Simulation summary

We ran r²SCAN on Ga at the Σ11 (113)[1-10] symmetric tilt grain boundary in fcc Al (most stable site, one solute atom per 0.93 nm²) and found that its nearest Al neighbor distance of the Ga solute is 2.64 angstrom, its Bader charge of the Ga solute is -0.95 e and its Voronoi volume V<sub>V</sub> of solute Ga is 16.6 Å3.